{"compound": "Ga-Zn-O in the amorphous phase (Ga:Zn at. ratio 5:1)", "system": "Zn atom (bonded to 4 O; 2.95 Å from the defect) at interstitial H (charge -1; as a hydroxyl; nearest metals Ga at 2.3 Å, Ga at 2.3 Å, Zn at 3.0 Å, Ga at 3.0 Å and Ga at 3.1 Å)", "method": "LAK on r²SCAN geometries", "remark": "such values missed their lab check; a learned potential made the glass; the structure isn't a minimum in HSE06; metals trap two of the electrons", "quadrupole coupling C_Q of ⁶⁷Zn [MHz]": 24.0}
{"compound": "In-Zn-O in the amorphous phase (In:Zn at. ratio 1:3)", "system": "Zn atom (neighbours O at 1.94, 2.00 and 2.04 Å; H at 1.58 Å; nearest metal Zn at 2.95 Å; 1.58 Å from the defect) at interstitial H (charge -1; as H on metal; nearest metals Zn at 1.6 Å, In at 1.9 Å, Zn at 2.4 Å, Zn at 3.1 Å and Zn at 3.4 Å)", "method": "LAK on r²SCAN geometries", "remark": "such values missed their lab check; a learned potential made the glass; usually not the lowest form at this charge; the sign means little, as η is near 1", "quadrupole coupling C_Q of ⁶⁷Zn [MHz]": 16.1, "field-gradient asymmetry η": 0.90}
{"compound": "a-In–Ga–Zn–O with cation ratio In:Ga:Zn = 2:3:1", "system": "Zn atom (bonded to 4 O; 3.52 Å from the defect) at an O vacancy (charge 0; the missing O was bonded to 2 In and 2 Ga; nearest metals Ga at 1.6 Å, In at 2.0 Å, In at 2.2 Å, Ga at 2.2 Å and Zn at 3.5 Å)", "method": "HSE06 on r²SCAN geometries", "remark": "such values missed their lab check; a learned potential made the glass", "quadrupole coupling C_Q of ⁶⁷Zn [MHz]": 29.2}
{"compound": "In-Zn-O in the amorphous phase (In:Zn at. ratio 1:5)", "system": "Zn atom (bonded to 5 O at 2.02 to 2.27 Å), defect-free, melt-quenched sample 5", "method": "DFT (r2SCAN)", "remark": "such values missed their lab check; a learned potential made the glass", "quadrupole coupling C_Q of ⁶⁷Zn [MHz]": -14.6, "field-gradient asymmetry η": 0.66}
{"compound": "a-In–Ga–Zn–O with cation ratio In:Ga:Zn = 2:1:1", "system": "Zn atom (bonded to 4 O; 2.69 Å from the defect) at an O vacancy holding one H (charge -1; as H on metal; the missing O was bonded to 2 In and 1 Ga; nearest metals In at 2.0 Å, In at 2.1 Å, Ga at 2.1 Å, Zn at 2.7 Å and Zn at 3.2 Å)", "method": "LAK on r²SCAN geometries", "remark": "such values missed their lab check; a learned potential made the glass; it may ionize in a larger cell; metals trap two of the electrons, and in HSE06 such forms are almost never as stable as charge +1", "quadrupole coupling C_Q of ⁶⁷Zn [MHz]": -22.6}
{"compound": "Ga-Zn-O in the amorphous phase (Ga:Zn at. ratio 1:5)", "system": "Zn atom (bonded to 3 O; to 4 O without the defect; 2.26 Å from the defect) at interstitial H (charge -1; as a hydroxyl; nearest metals Zn at 2.3 Å, Zn at 2.4 Å, Zn at 2.6 Å, Ga at 2.6 Å and Zn at 2.6 Å)", "method": "HSE06 on r²SCAN geometries", "remark": "such values missed their lab check; a learned potential made the glass; metals trap two of the electrons, and in HSE06 such forms are almost never as stable as charge +1; includes a lasting rearrangement of the glass", "quadrupole coupling C_Q of ⁶⁷Zn [MHz]": 18.3}
{"compound": "a-In–Ga–Zn–O with cation ratio In:Ga:Zn = 2:1:3", "system": "Zn atom (neighbours O at 1.96, 1.99 and 1.99 Å; H at 1.65 Å; nearest metal Zn at 2.81 Å; 1.65 Å from the defect) at an O vacancy holding two H (charge +2; as one H on metal and a hydroxyl; the missing O was bonded to 1 Ga and 3 Zn; nearest metals Zn at 1.9 Å, Zn at 2.0 Å, Zn at 2.3 Å, Ga at 3.1 Å and Zn at 3.4 Å)", "method": "LAK on r²SCAN geometries", "remark": "such values missed their lab check; a learned potential made the glass; the sign means little, as η is near 1", "quadrupole coupling C_Q of ⁶⁷Zn [MHz]": -9.6, "field-gradient asymmetry η": 0.99}
{"compound": "a-In–Ga–Zn–O with cation ratio In:Ga:Zn = 1:1:4", "system": "Zn atom (bonded to 4 O; 3.91 Å from the defect) at interstitial H (charge -1; as a hydroxyl; nearest metals Zn at 2.4 Å, Ga at 2.6 Å, Zn at 2.6 Å, Ga at 2.7 Å and Zn at 2.8 Å)", "method": "DFT (r2SCAN)", "remark": "such values missed their lab check; a learned potential made the glass; the structure isn't a minimum in HSE06; it may ionize in a larger cell; metals trap two of the electrons, and in HSE06 such forms are almost never as stable as charge +1; includes a lasting rearrangement of the glass", "quadrupole coupling C_Q of ⁶⁷Zn [MHz]": 34.4, "field-gradient asymmetry η": 0.74}
{"compound": "Ga-Zn-O in the amorphous phase (Ga:Zn at. ratio 2:1)", "system": "Zn atom (neighbours O at 1.95, 1.96 and 2.10 Å; H at 1.64 Å; nearest metal Ga at 2.91 Å; 1.64 Å from the defect) at an O vacancy holding one H (charge +1; as H on metal; the missing O was bonded to 2 Ga and 1 Zn; nearest metals Ga at 1.6 Å, Zn at 1.9 Å, Ga at 2.1 Å, Zn at 3.4 Å and Zn at 3.7 Å)", "method": "DFT (r2SCAN)", "remark": "such values missed their lab check; a learned potential made the glass", "quadrupole coupling C_Q of ⁶⁷Zn [MHz]": 20.8, "field-gradient asymmetry η": 0.33}
{"compound": "a-InGaZnO4", "system": "Zn atom (bonded to 4 O; 3.84 Å from the defect) at an O vacancy (charge +2; the missing O was bonded to 1 In, 1 Ga and 2 Zn; nearest metals Zn at 2.2 Å, Zn at 2.4 Å, Ga at 2.5 Å, In at 2.6 Å and Ga at 3.5 Å)", "method": "HSE06 on r²SCAN geometries", "remark": "such values missed their lab check; a learned potential made the glass", "quadrupole coupling C_Q of ⁶⁷Zn [MHz]": -22.0}
{"compound": "Ga-Zn-O in the amorphous phase (Ga:Zn at. ratio 1:1)", "system": "Zn atom (bonded to 4 O; 3.15 Å from the defect) at an O vacancy (charge +2; the missing O was bonded to 2 Ga and 1 Zn; nearest metals Zn at 1.6 Å, Ga at 2.2 Å, Ga at 2.6 Å, Zn at 3.2 Å and Ga at 3.3 Å)", "method": "HSE06 on r²SCAN geometries", "remark": "such values missed their lab check; a learned potential made the glass; includes a lasting rearrangement of the glass", "quadrupole coupling C_Q of ⁶⁷Zn [MHz]": 41.8}
{"compound": "In-Zn-O in the amorphous phase (In:Zn at. ratio 1:2)", "system": "Zn atom (bonded to 4 O; 2.93 Å from the defect) at interstitial H (charge +1; as a hydroxyl; nearest metals Zn at 2.4 Å, Zn at 2.4 Å, Zn at 2.5 Å, Zn at 2.6 Å and In at 2.8 Å)", "method": "HSE06 on r²SCAN geometries", "remark": "such values missed their lab check; a learned potential made the glass", "quadrupole coupling C_Q of ⁶⁷Zn [MHz]": -25.0}
{"compound": "Ga-Zn-O in the amorphous phase (Ga:Zn at. ratio 1:2)", "system": "Zn atom (bonded to 4 O; 2.59 Å from the defect) at interstitial H (charge +1; as a hydroxyl; nearest metals Ga at 2.5 Å, Zn at 2.6 Å, Zn at 2.7 Å, Ga at 2.8 Å and Zn at 3.0 Å)", "method": "HSE06 on r²SCAN geometries", "remark": "such values missed their lab check; a learned potential made the glass; includes a lasting rearrangement of the glass", "quadrupole coupling C_Q of ⁶⁷Zn [MHz]": 33.1}
{"compound": "amorphous In-Ga-Zn oxide (In:Ga:Zn = 2:1:2)", "system": "Zn atom (bonded to 4 O; 3.12 Å from the defect) at an O vacancy (charge +2; the missing O was bonded to 2 In and 1 Ga; nearest metals Ga at 2.0 Å, In at 2.4 Å, In at 2.4 Å, Zn at 3.1 Å and Ga at 3.3 Å)", "method": "DFT (r2SCAN)", "remark": "such values missed their lab check; a learned potential made the glass", "quadrupole coupling C_Q of ⁶⁷Zn [MHz]": 16.6, "field-gradient asymmetry η": 0.45}